DFT results

## Fe8Co7Ni (P4/mmm)
PBE results
formation energy: -0.04 eV/atom

## ZrTiTa2Si2 (Amm2)
LDA results
formation energy: -0.28 eV/atom

## rhombohedral MgZn6O7 (R3m)
MACE-MPA-0 (machine-learned potential) results
formation energy: -1.74 eV/atom

## Bi7AsS4 (P3m1)
PBE+D3(BJ) results
formation energy: -0.21 eV/atom

## monoclinic W3ReS2Se6 (Pm)
LDA results
remark: doubtful: it includes the strain energy of another functional's geometry
formation energy: -0.59 eV/atom

## trigonal PbCdS2 (P3m1)
MACE-MPA-0 (machine-learned potential) results
formation energy: -0.49 eV/atom

## KAgVF6 (F-43m)
PBEsol results
formation energy: -2.45 eV/atom

## LaSi2NbO8 (I-4m2)
r2SCAN results
remark: doubtful: it includes the strain energy of another functional's geometry
formation energy: -3.03 eV/atom